According to DFT-r2SCAN, interstitial H in Ga₂₁Ni₁₀Ho₄ [C2/m] (remark: 4f moments left out) has an E_b of one added H atom of -0.27 eV, a relaxation volume Ω_rel of an interstitial hydrogen atom of 3.2 Å³ and a change in total cell magnetisation on addition of one hydrogen atom of 0.00 μB. According to r2SCAN+rVV10, interstitial H in Pd₂Ca₃ [R3̄] has an E_b of one added H atom of 0.73 eV, a relaxation volume Ω_rel of an interstitial hydrogen atom of -7.7 Å³ and a change in total cell magnetisation on addition of one hydrogen atom of 0.00 μB. At the DFT-r2SCAN level, interstitial H in Mg₅Sc [Cmmm] shows an E_b of one added H atom of 0.49 eV, a relaxation volume Ω_rel of an interstitial hydrogen atom of 0.2 Å³ and a change in total cell magnetisation on addition of one hydrogen atom of 0.00 μB. According to DFT-r2SCAN, interstitial H in Sc₃PS₂ [Immm] has an E_b of one added H atom of -0.91 eV, a relaxation volume Ω_rel of an interstitial hydrogen atom of 4.7 Å³ and a change in total cell magnetisation on addition of one hydrogen atom of 0.00 μB.